{"compound": "TaMo₂S₆", "space_group": "#8", "system": "2D form, number of layers: 2", "method": "r2SCAN+D3(BJ)-ATM", "work function φ [eV]": 6.00}
{"compound": "Hf₆N₅", "space_group": "#12", "system": "(110) slab, t_film = 13.7 Å", "method": "SOGGA", "work function φ [eV]": 3.55}
{"compound": "CaZr5N6", "space_group": "C2/m", "system": "(010) surface, 14.6 Å film", "method": "BEEF-vdW", "work function φ [eV]": 3.09}
{"compound": "HfGeTe", "space_group": "#129", "system": "(100) slab, t_film = 9.6 Å", "method": "r2SCAN", "work function φ [eV]": 4.46}
{"compound": "CrRu₃", "space_group": "#194", "system": "(0001) slab, t_film = 6.3 Å", "method": "PBEsol", "work function φ [eV]": 4.88}
{"compound": "UMn₄P₂", "space_group": "#136", "system": "(001) slab, t_film = 8.9 Å", "method": "HSE06", "remark": "doubtful", "work function φ [eV]": 3.95}
{"compound": "TaMoAs₂", "space_group": "#164", "system": "(101̄0) slab, t_film = 11.5 Å", "method": "r2SCAN", "work function φ [eV]": 4.63}
{"compound": "Sr₂ZnAl₃", "space_group": "#8", "system": "(010) slab, t_film = 7.0 Å", "method": "r2SCAN", "work function φ [eV]": 3.08}